Computed values

- silicon (Fd-3m), coherent (111) twin boundary, p = 10×10²⁰ cm⁻³: r2SCAN (remark: not checked against measurements) planar fault energy 15.8 mJ/m²
- amorphous Al2O3 with 7.2 OH per nm², C atom (bonded to H and 2 C; one of 4 alike) of intact adsorbed benzotriazole, coverage 0.90 per nm²: r²SCAN on r²SCAN+rVV10 geometries (remark: one small patch, and a learned potential made the glass; the surface is metastable, as it has a lower form) atoms-in-molecules (AIM) charge on C in the ground state 0.08 e, Q_Bader of C (final state, incl. core-hole charge) -1.21 e, increase in the adsorbate's Bader electron population with the core hole (an overestimate of the charge transfer) 0.09, spread of the C 1s initial-state shifts across like atoms (highest minus lowest) 0.20 eV
- aqueous reaction H3PO4 + H4O4Si2 (SMILES O[Si]1(O)O[SiH2]O1) → Si(OH)2(OSiH2OH)(OP(O)(OH)2), undissociated solutes at 1 mol L⁻¹ in pure water, no explicit solvent molecules: r²SCAN-D4/SMD//B3LYP-D4 (remark: checked against only a few measurements) ΔG of reaction (25 °C) -86.8 kJ/mol
- phosphosilicate glass (PSG) with P:Si = 1:8 (Si32P4O74 model), reaction P-O + H2O → P-OH + H-O of one molecule with one P-O bond, at one 1.58 Å bond picked for a low transition state and for a low product, with the attacked P bonded to 4 O, and the leaving O to 1 P and 1 Si at an angle of 147° to the bond: r²SCAN on r²SCAN+rVV10 geometries (remark: the same calculation in r2SCAN+rVV10 missed its lab check on reaction energies; the glass is a bond-switching model; other bonds change too) product-state energy with the free molecule plus empty glass as the zero of energy (negative = more stable) -0.62 eV